First-principles data

## Mo (Im$\bar{3}$m, No. 229), ordered Sc-for-Mo substitution (1 per 16 Mo sites), neutral Mo15Sc cell of symmetry Pm-3m, in tension along [100], other stresses relaxed
PBEsol results
true tensile stress at 13.2% strain: 28.0 GPa
true tensile stress at 15% strain: 27.5 GPa
true tensile stress at 17.5% strain: 25.6 GPa

## MgF$_2$ (P4$_2$/mnm, No. 136), rutile-type structure, in tension along [100], other stresses relaxed
PBEsol results
true tensile stress at 15% strain: 11.5 GPa
true tensile stress at 17.5% strain: 12.8 GPa
true tensile stress at 20% strain: 13.9 GPa
true tensile stress at 22.5% strain: 14.7 GPa
true tensile stress at 25% strain: 15.1 GPa
true tensile stress at 27.5% strain: 15.0 GPa

## Al$_3$Sc (Pm$\bar{3}$m, No. 221), L12 structure, in uniaxial strain normal to (110), lateral lattice held
RPBE results
remark: past the first instability in r2SCAN
true tensile stress at 42% strain: 13.3 GPa

## NbAl$_3$ (I4/mmm, No. 139), D022 structure, in tension along [111], other stresses relaxed
r²SCAN results
true tensile stress at 1% strain: 2.67 GPa
true tensile stress at 2.5% strain: 6.33 GPa
true tensile stress at 5% strain: 11.6 GPa
true tensile stress at 7.5% strain: 16.0 GPa
true tensile stress at 10% strain: 19.4 GPa
true tensile stress at 12.5% strain: 21.7 GPa

## TaC (Fm$\bar{3}$m, No. 225), in tension along [100], other stresses relaxed
PBEsol results
remark: past the first instability in r2SCAN
true tensile stress at 5% strain: 28.2 GPa

## NaCl (Fm-3m), in tension along [110], other stresses relaxed
r²SCAN results
remark: past the first instability in r2SCAN
true tensile stress at 22.5% strain: 5.37 GPa
true tensile stress at 25% strain: 5.59 GPa
true tensile stress at 25.6% strain: 5.63 GPa
true tensile stress at 26.2% strain: 5.66 GPa
true tensile stress at 27.5% strain: 5.70 GPa
true tensile stress at 28.1% strain: 5.72 GPa

## MgAl$_2$O$_4$ (Fd$\bar{3}$m, No. 227), spinel structure, in tension along [111], other stresses relaxed
RPBE results
true tensile stress at 15% strain: 36.6 GPa
true tensile stress at 17.5% strain: 37.3 GPa
true tensile stress at 20% strain: 37.0 GPa
true tensile stress at 22.5% strain: 36.7 GPa
true tensile stress at 25% strain: 36.3 GPa

## AlSb (F$\bar{4}$3m, No. 216), in tension along [110], other stresses relaxed
PBEsol results
true tensile stress at 15% strain: 8.10 GPa
true tensile stress at 17.5% strain: 8.47 GPa
true tensile stress at 20% strain: 8.42 GPa
true tensile stress at 22.5% strain: 7.26 GPa